First-principles data

We ran RPBE on r2SCAN geometries on Ga substituting for Ta in amorphous Ta<sub>50</sub>Si<sub>20</sub>N<sub>30</sub> (mean over sites) (remark: not checked against measurements; a learned potential made the glass) and found that its E<sub>sub</sub> with μ_Ga and μ_Ta set to the bulk elements is 1.50 eV. When B substituting for Ta in amorphous Ru<sub>37</sub>Ta<sub>37</sub>N<sub>26</sub> (mean over sites) is calculated with PBEsol on r2SCAN geometries (remark: not checked against measurements; a learned potential made the glass; only 2 sites gave a value), the E<sub>sub</sub> with μ_B and μ_Ta set to the bulk elements is 2.19 eV. When Rh in place of one Ti atom 1.3 Å below the Si-terminated C49-TiSi2(021) surface (axes a < c < b) is calculated with RPBE on rescaled rev-vdW-DF2 geometries (remark: the same calculation in rev-vdW-DF2 missed its lab check on pure metals; the real surface would probably be partly covered by its own adatoms), the substitutional formation energy E<sub>form</sub> (Rh supplied by solid rhodium, Ti removed to solid titanium) is 0.90 eV and the E<sub>segr</sub> from a like site at 4.5 Å depth to this site (negative if exothermic) is -0.68 eV. When the Si/Ti-terminated (0001) face of Ti<sub>5</sub>Si<sub>3</sub> with one niobium atom substituted at a top-layer silicon site is calculated with rev-vdW-DF2 (remark: this method missed its lab check on pure metals), the substitutional formation energy E<sub>form</sub> (Nb supplied by solid niobium, Si removed to solid silicon) is 2.69 eV and the E<sub>segr</sub> from a like site at 5.1 Å depth to this site (negative if exothermic) is -0.62 eV. When Sc in place of one Cu atom 3.5 Å below the Al-terminated θ-CuAl2(001) surface (Sc relaxes off the site) is calculated with BEEF-vdW on rescaled rev-vdW-DF2 geometries (remark: the same calculation in rev-vdW-DF2 missed its lab check on pure metals; in this small cell a structure with slid planes lies lower), the substitutional formation energy E<sub>form</sub> (Sc supplied by solid scandium, Cu removed to solid copper) is 1.14 eV. When Sn substituting for Ni in amorphous Ni<sub>60</sub>Nb<sub>40</sub> (mean over sites) is calculated with PBEsol on r2SCAN geometries (remark: not checked against measurements; a learned potential made the glass; only 2 sites gave a value), the E<sub>sub</sub> with μ_Sn and μ_Ni set to the bulk elements is 0.78 eV. When TiN(100) with one N at 4.3 Å depth replaced by Ag is calculated with BEEF-vdW on rescaled rev-vdW-DF2 geometries (remark: the same calculation in rev-vdW-DF2 missed its lab check on pure metals), the substitutional formation energy of Ag on the N site relative to bulk Ag and NH<sub>3</sub>(g) − 3/2 H<sub>2</sub> is 7.95 eV. We ran r2SCAN on Li on W's site in amorphous W50Si20N30 (mean over sites) (remark: not checked against measurements; a learned potential made the glass) and found that its E<sub>sub</sub> with μ_Li and μ_W set to the bulk elements is -0.17 eV. We ran BEEF-vdW on rescaled rev-vdW-DF2 geometries on Nb in place of one Rh atom 2.2 Å below the stepped Rh(211) surface (remark: the same calculation in rev-vdW-DF2 missed its lab check on pure metals) and found that its substitutional formation energy E<sub>form</sub> (Nb supplied by solid niobium, Rh removed to solid rhodium) is -2.11 eV and its E<sub>segr</sub> from a like site at 4.5 Å depth to this site (negative if exothermic) is -0.44 eV. We ran BEEF-vdW on rescaled rev-vdW-DF2 geometries on the Sc_Mo defect 1.4 Å below the Mo(100) surface (remark: the same calculation in rev-vdW-DF2 missed its lab check on pure metals) and found that its substitutional formation energy E<sub>form</sub> (Sc supplied by solid scandium, Mo removed to solid molybdenum) is 0.20 eV and its E<sub>segr</sub> from a like site at 4.6 Å depth to this site (negative if exothermic) is -0.15 eV. When Pd in place of one Ni atom 1.7 Å below the ferromagnetic Ni(100) surface is calculated with BEEF-vdW on rescaled rev-vdW-DF2 geometries (remark: the same calculation in rev-vdW-DF2 missed its lab check on pure metals), the substitution energy ΔE<sub>sub</sub> (Pd source: solid Pd, Ni sink: bulk ferromagnetic Ni) is 0.32 eV and the E<sub>segr</sub> from a like site at 5.2 Å depth to this site (negative if exothermic) is 0.05 eV. We ran rev-vdW-DF2 on S in place of one Si atom 3.4 Å below the Si/Ti-terminated TiSi(210) surface (axes b < c < a) (remark: this method missed its lab check on pure metals) and found that its S_Si defect formation energy with chemical potentials from gas-phase H<sub>2</sub>S minus H<sub>2</sub> for S and the elemental solid for Si is -0.13 eV and its E<sub>segr</sub> from a like site at 5.0 Å depth to this site (negative if exothermic) is -0.10 eV. When In substituting for Ni in amorphous Ni<sub>50</sub>Ta<sub>50</sub> (mean over sites) is calculated with PBEsol on r2SCAN geometries (remark: not checked against measurements; a learned potential made the glass; only 2 sites gave a value), the E<sub>sub</sub> with μ_In and μ_Ni set to the bulk elements is 1.50 eV. When the Pd_Ta defect 4.6 Å below the Ta(110) surface is calculated with rev-vdW-DF2 (remark: this method missed its lab check on pure metals), the substitutional formation energy E<sub>form</sub> (Pd supplied by solid palladium, Ta removed to solid tantalum) is -0.81 eV. We ran rev-vdW-DF2 on Ir in place of one Al atom 2.1 Å below the Al/Co-terminated CoAl(110) surface (remark: this method missed its lab check on pure metals; magnetic, but relaxed without spin) and found that its substitutional formation energy E<sub>form</sub> (Ir supplied by solid iridium, Al removed to solid aluminum) is 1.94 eV and its E<sub>segr</sub> from a like site at 4.1 Å depth to this site (negative if exothermic) is -0.35 eV. When Na substituting for Ta in amorphous Ni<sub>50</sub>Ta<sub>50</sub> (mean over sites) is calculated with RPBE on r2SCAN geometries (remark: not checked against measurements; a learned potential made the glass; only 2 sites gave a value), the E<sub>sub</sub> with μ_Na and μ_Ta set to the bulk elements is 2.63 eV. When Ta substituting for Nb in amorphous Ni<sub>60</sub>Nb<sub>40</sub> (mean over sites) is calculated with PBEsol on r2SCAN geometries (remark: not checked against measurements; a learned potential made the glass; only 2 sites gave a value), the E<sub>sub</sub> with μ_Ta and μ_Nb set to the bulk elements is -0.08 eV. When Si substituting for Ta in amorphous Ir<sub>45</sub>Ta<sub>55</sub> (mean over sites) is calculated with RPBE on r2SCAN geometries (remark: not checked against measurements; a learned potential made the glass; only 2 sites gave a value), the E<sub>sub</sub> with μ_Si and μ_Ta set to the bulk elements is -0.61 eV. When substitutional H at the Mo site 2.3 Å below the Mo/Si-terminated (110) surface of tetragonal MoSi<sub>2</sub> (H sits at the side of the vacancy, whose formation is included) is calculated with r2SCAN+rVV10 on rescaled rev-vdW-DF2 geometries (remark: the same calculation in rev-vdW-DF2 missed its lab check on pure metals), the substitution energy of H for Mo, H from gaseous ½ H<sub>2</sub>, Mo returned to solid Mo is 4.26 eV and the E<sub>segr</sub> from a like site at 4.6 Å depth to this site (negative if exothermic) is -0.35 eV. When one Zr atom replacing one Si atom 4.2 Å under the Si-terminated (10-12) face of TaSi<sub>2</sub> is calculated with rev-vdW-DF2 (remark: this method missed its lab check on pure metals), the substitutional formation energy E<sub>form</sub> (Zr supplied by solid zirconium, Si removed to solid silicon) is 1.72 eV. When B substituting for Ta in amorphous Ta<sub>40</sub>W<sub>35</sub>Si<sub>25</sub> (mean over sites) is calculated with RPBE on r2SCAN geometries (remark: not checked against measurements; a learned potential made the glass; only 2 sites gave a value), the E<sub>sub</sub> with μ_B and μ_Ta set to the bulk elements is 1.74 eV. We ran RPBE on rescaled rev-vdW-DF2 geometries on H in place of one Ru atom 2.1 Å below the Al/Ru-terminated RuAl(110) surface (H sits at the side of the vacancy, whose formation is included) (remark: the same calculation in rev-vdW-DF2 missed its lab check on pure metals) and found that its substitution energy of H for Ru, H from gaseous ½ H<sub>2</sub>, Ru returned to solid Ru is 1.17 eV and its E<sub>segr</sub> from a like site at 4.2 Å depth to this site (negative if exothermic) is -0.45 eV. We ran r2SCAN on Re on Ta's site in amorphous TaB2 (mean over sites) (remark: not checked against measurements; a learned potential made the glass) and found that its E<sub>sub</sub> with μ_Re and μ_Ta set to the bulk elements is 1.51 eV. We ran rev-vdW-DF2 on the Ir_Cu defect 1.2 Å below the Cu(110) surface (remark: this method missed its lab check on pure metals) and found that its substitutional formation energy E<sub>form</sub> (Ir supplied by solid iridium, Cu removed to solid copper) is 0.33 eV and its E<sub>segr</sub> from a like site at 3.7 Å depth to this site (negative if exothermic) is 0.10 eV. When Al/Ir-terminated IrAl(110) with one Ir atom 4.4 Å below the surface replaced by Pd is calculated with BEEF-vdW on rescaled rev-vdW-DF2 geometries (remark: the same calculation in rev-vdW-DF2 missed its lab check on pure metals), the substitutional formation energy E<sub>form</sub> (Pd supplied by solid palladium, Ir removed to solid iridium) is 0.48 eV. When Pd_Si in δ-Ni<sub>2</sub>Si(100) (Ni termination, depth 0.6 Å) (axes b < a < c) is calculated with RPBE on rescaled rev-vdW-DF2 geometries (remark: the same calculation in rev-vdW-DF2 missed its lab check on pure metals; the clean slab may be magnetic), the substitutional formation energy E<sub>form</sub> (Pd supplied by solid palladium, Si removed to solid silicon) is 2.03 eV. We ran BEEF-vdW on rescaled rev-vdW-DF2 geometries on Nb(110) with one top-layer Nb atom replaced by Sc (remark: the same calculation in rev-vdW-DF2 missed its lab check on pure metals) and found that its substitutional formation energy E<sub>form</sub> (Sc supplied by solid scandium, Nb removed to solid niobium) is -0.33 eV and its E<sub>segr</sub> from a like site at 4.6 Å depth to this site (negative if exothermic) is -0.93 eV. When Pd substituting for Ti in amorphous Ti<sub>38</sub>B<sub>25</sub>N<sub>37</sub> (mean over sites) is calculated with RPBE on r2SCAN geometries (remark: not checked against measurements; a learned potential made the glass), the E<sub>sub</sub> with μ_Pd and μ_Ti set to the bulk elements is 2.60 eV. We ran RPBE on r2SCAN geometries on Y substituting for Mo in amorphous MoN (mean over sites) (remark: not checked against measurements; a learned potential made the glass; the glass settled further at some sites) and found that its E<sub>sub</sub> with μ_Y and μ_Mo set to the bulk elements is -0.99 eV. When B substituting for W in amorphous W<sub>4</sub>N (mean over sites) is calculated with PBEsol on r2SCAN geometries (remark: not checked against measurements; a learned potential made the glass), the E<sub>sub</sub> with μ_B and μ_W set to the bulk elements is 0.66 eV. We ran BEEF-vdW on rescaled rev-vdW-DF2 geometries on the Rh_Pd defect 1.9 Å below the Pd(100) surface (remark: the same calculation in rev-vdW-DF2 missed its lab check on pure metals) and found that its substitutional formation energy E<sub>form</sub> (Rh supplied by solid rhodium, Pd removed to solid palladium) is 0.30 eV and its E<sub>segr</sub> from a like site at 3.9 Å depth to this site (negative if exothermic) is 0.02 eV. When Ir_Zr in ZrSi<sub>2</sub>(021) (Si-terminated, site depth 4.6 Å) (axes c < a < b) is calculated with BEEF-vdW on rescaled rev-vdW-DF2 geometries (remark: the same calculation in rev-vdW-DF2 missed its lab check on pure metals), the substitutional formation energy E<sub>form</sub> (Ir supplied by solid iridium, Zr removed to solid zirconium) is 2.72 eV.